Computed values

MnTa2NbO8 [Imm2] was studied in PET-OMat-S (machine-learned potential) (remark: not the ground state), where its bulk modulus equals 189 GPa.
CaF2 [P42/mnm] (+3.6% biaxial strain in the (001) plane, other dimensions held) was studied in PBE, where its energy relative to the unstrained cell equals 15.84 meV/atom and its mean in-plane stress, positive in tension equals 4.003 GPa.